Within HSE06, an O vacancy holding one H (charge 0; as H on metal; the missing O was bonded to 1 Ga and 3 Zn; nearest metals Ga at 1.6 Å, Zn at 1.8 Å, Zn at 2.2 Å, Zn at 3.7 Å and Zn at 3.8 Å) in reduced-density amorphous InGaZnO4 (ρ = 4.75 g cm⁻³) (remark: not checked against measurements; a learned potential made the glass) is found to have a ΔE vs. the mean of the q+1 and q−1 charge states (state q never stable if ΔE > 0) of 0.73 eV.